RPBE predicts that atomic F adsorbed on Pt(111), with a quarter layer of O in fcc hollows (2×2) (0.94 adsorbates per nm²) has a shortest bond length between an F atom of the adsorbate and an Pt atom of the surface of 2.00 angstrom.